First-principles data

* rhombohedral aluminium trifluoride, O(F): DD-RSH-CAM shortest O–F separation, defect charge +2 1.28 angstrom, displacement of O from the lattice site in charge state +2 0.58 angstrom